Q: What does r2SCAN give for Pb2KRbF6 (space group Amm2)?
A: The m_e* along c is 0.54 m₀, the electron effective mass along b is 0.58 m₀ and the m_e* along a is 1.2 m₀.

Q: What does r2SCAN give for Rh3Ca2P2 (space group C2/m)?
A: The V/N is 17.5 Å³/atom.

Q: What does r²SCAN+rVV10 give for Bi2SnIn6 (space group C2/m)?
A: The volume-normalized absorption cross section of a small nanosphere in water (400–700 nm) is 7.3 μm²/μm³ and the volume-normalized absorption cross section of a small nanosphere in water (700–1350 nm) is 1.9 μm²/μm³.

Q: What does r2SCAN give for NiPd5Zn6 (space group Cmmm)?
A: The avg. Im ε_inter for λ from 800 to 2500 nm is 14.

Q: What does r2SCAN give for Y2Ba3F12 (space group P4/mbm)?
A: The average Ba Bader charge is 1.75 e, the average Y Bader charge is 2.37 e and the average F Bader charge is -0.83 e.

Task: estimate the r2SCAN result for La2MgCoZn (space group P4/mmm).
Answer: absolute value of eQV_zz/h at the magnesium nucleus 8.94 MHz, highest ν_NQR(Mg) 2.68 MHz, V_zz(Co) -14.1 ×10²¹ V/m², η_Q(Co) 0.00, absolute value of eQV_zz/h at the cobalt nucleus 144 MHz and highest ν_NQR(Co) 30.8 MHz

Q: What does r2SCAN give for RuZrHf (space group I4mm)?
A: The colour parameter L* is 78, the CIE 1976 a* coordinate is -1, the CIELAB b* is -3 and the C* is 3.

Q: What does r2SCAN give for Ga5Sr2Ge (space group Cmcm)?
A: The distance between nearest gallium atoms is 2.48 angstrom, the minimum Ga–Ge interatomic distance is 2.54 angstrom, the minimum Sr–Ga interatomic distance is 3.21 angstrom and the minimum Sr–Ge interatomic distance is 3.33 angstrom.

Q: What does r²SCAN+rVV10 give for Cs2NbBr4F2 (space group C2/m)?
A: The Neel temperature is 6.9 K, the mean-field ordering temperature is 12 K, the Curie–Weiss temperature is -12 K, the total magnon bandwidth W_mag is 6.2 meV, the fastest spin-wave speed is 5.1 km s⁻¹ and the slowest magnon speed is 0.76 km s⁻¹.

Q: What does r²SCAN+rVV10 give for NpHgSrI6 (space group P312)?
A: The electron band mass is 12.00 m₀.

Task: estimate the r²SCAN+rVV10 result for Ag5La4Sb7 (space group I-42m).
Answer: average atomic basin volume of lanthanum from Bader analysis 22.9 Å3, average atomic basin volume of silver from Bader analysis 21.2 Å3 and average atomic basin volume of antimony from Bader analysis 31.3 Å3

Q: What does r2SCAN give for CaYPd5Ge2 (space group P4/mmm)?
A: The imaginary part of the interband dielectric function at 3 eV is 10 and the imaginary part of the interband dielectric function at 5 eV is 5.5.

Task: estimate the r²SCAN+rVV10 result for PuLa2Rb3S6 (space group C2/m).
Answer: magnetic moment 0.42 Bohr magnetons per atom

Task: estimate the r2SCAN result for Ba2La2ZnW2O12 (space group R-3).
Answer: K/G 2.14, longitudinal speed of sound 4.93 km s⁻¹, speed of sound (transverse waves) 2.64 km s⁻¹, average sound speed v_avg 2.95 km s⁻¹, T_Debye 369 K and minimum lattice thermal conductivity κ_min 1.0 W/m-K

Task: estimate the r2SCAN result for Ga3Pt4Ca2As (space group P-4m2) (remark: metallic, and in good metals electrons carry most of the heat).
Answer: K/G 3.85, longitudinal speed of sound 3.97 km s⁻¹, speed of sound (transverse waves) 1.74 km s⁻¹, average sound speed v_avg 1.97 km s⁻¹, T_Debye 221 K and minimum lattice thermal conductivity κ_min 0.59 W/m-K

Q: What does r²SCAN+U+rVV10 give for MnAgLiI4 (space group I-4)?
A: The electron effective mass m_n* (density of states) is 0.49 m₀, the CB effective density of states at 300 K is 8.6e+18 cm⁻³, the CB1–CB2 separation within the CBM spin channel is 0.05 eV, the energy separation to the opposite-spin conduction band minimum is 0.08 eV, the hole mass is 1.3 m₀ and the hole density-of-states effective mass is 1.9 m₀.

Task: estimate the r²SCAN shifted to the HSE06 gap result for MgCa2BaSi2O8 (space group P-3).
Answer: direct absorption onset at α = 1 μm⁻¹ 7.10 eV, calculated offset of the absorption onset above the band gap 0.17 eV, direct absorption onset at α = 10 μm⁻¹ 7.67 eV, absorption coefficient at 589 nm from direct transitions 0.00 per μm and ideal PCE at 0.5 μm absorber thickness (direct transitions only) 0.0 %

Q: What does r²SCAN+rVV10 give for Sr3Au4As2 (space group C2/m)?
A: The strontium 4d density of states at the Fermi energy per eV per strontium atom is 0.15, the gold 5d density of states at the Fermi energy per eV per gold atom is 0.061, the arsenic 4s density of states at the Fermi energy per eV per arsenic atom is 0.017 and the arsenic 4p density of states at the Fermi energy per eV per arsenic atom is 0.26.

Task: estimate the r²SCAN+rVV10 result for PrTlP2Se6 (space group P21/c).
Answer: average Tl Bader charge 0.61 e, average Pr Bader charge 1.90 e, average P Bader charge 0.41 e and average Se Bader charge -0.56 e

Q: What does r2SCAN give for Sc6Si2AsSe3 (space group C2/m)?
A: The minimum Sc–Si interatomic distance is 2.65 angstrom, the minimum Sc–As interatomic distance is 2.70 angstrom and the minimum Sc–Se interatomic distance is 2.79 angstrom.

Q: What does HSE06 give for FeNi8S8 (space group Fm-3m)?
A: The calculated band gap E_g is 0.00 eV.

Q: What does r²SCAN+rVV10 give for RbAg2AsS4 (space group I222)?
A: The V/N is 24.0 Å³/atom.

Q: What does r²SCAN+rVV10 give for Ga4AgSe7 (space group Pmn21)?
A: The minimum Ga–Se interatomic distance is 2.38 angstrom and the minimum Ag–Se interatomic distance is 2.56 angstrom.

Q: What does r2SCAN give for Rh2WV (space group P4/mmm)?
A: The C11 is 376 GPa, the C12 is 275 GPa, the C13 is 198 GPa, the C33 is 477 GPa, the C44 is 157 GPa and the C66 is 215 GPa.

Q: What does r²SCAN+U give for Na4GaCr3O8 (space group R-3m)?
A: The magnetic moment is 0.00 Bohr magnetons per atom.

Q: What does r2SCAN give for AlNi2La2 (space group C2/c)?
A: The average atomic basin volume of lanthanum from Bader analysis is 23.0 Å3, the average atomic basin volume of nickel from Bader analysis is 20.2 Å3 and the average atomic basin volume of aluminum from Bader analysis is 17.8 Å3.

Task: estimate the r2SCAN result for AuAg (space group I41/amd).
Answer: real permittivity ε′ at 633 nm -16 and optical dielectric constant (imaginary part, 633 nm) 2.7

Task: estimate the r2SCAN result for NbTiSi (space group Pnma).
Answer: titanium 3d density of states at the Fermi energy per eV per titanium atom 0.91, niobium 4d density of states at the Fermi energy per eV per niobium atom 0.67 and silicon 3p density of states at the Fermi energy per eV per silicon atom 0.17

Q: What does r2SCAN give for SnPbTeO6 (space group P-31c)?
A: The electron band mass is 0.46 m₀.

Task: estimate the r2SCAN result for Cr2BiAgO8 (space group P-3m1).
Answer: calculated direct band gap with SOC 1.78 eV

Q: What does r²SCAN with spin–orbit coupling give for CdAg2Br2Cl2 (space group Pmn21)?
A: The VB spin splitting is 0.00 meV, the valence-band spin-splitting strength α_v is 0.07 eV Å, the conduction-band spin splitting is 0.00 meV and the CB spin-splitting coefficient α is 0.05 eV Å.

Task: estimate the r²SCAN+rVV10 result for C14H14ClN (space group P-1).
Answer: average C Bader charge 0.08 e, average H Bader charge 0.03 e, average N Bader charge -1.29 e and average Cl Bader charge -0.24 e